Task: estimate the r²SCAN result for the (31-2) facet of Ca<sub>2</sub>CuIn<sub>3</sub> [Cm, no. 8].
Answer: surface energy 0.74 J/m²

Q: What does r²SCAN give for the (331) surface of Heusler Co2MnSb [Fm-3m]?
A: The surface energy is 1.83 J/m².

Q: What does r²SCAN give for the (101) facet of Si<sub>2</sub>BP [I-42d, no. 122] (remark: may be polar)?
A: The surface energy is 1.73 J/m².

Q: What does r2SCAN+rVV10 give for the (30-2) facet of SnI<sub>2</sub>Br<sub>2</sub> [C2/c, no. 15]?
A: The surface energy is 0.12 J/m².

Task: estimate the r²SCAN result for the (110) surface of CuGaSeS [Cc].
Answer: surface energy 0.50 J/m²

Task: estimate the r²SCAN result for the (021) facet of Sr<sub>2</sub>Rh<sub>5</sub>B<sub>4</sub> [Fmmm, no. 69].
Answer: surface energy 1.66 J/m²

Q: What does r²SCAN give for the (111) surface of VCo [Pm-3m]?
A: The surface energy is 3.11 J/m².

Task: estimate the r²SCAN result for the (20-21) facet of C14 TbMg<sub>2</sub>.
Answer: surface energy 0.96 J/m²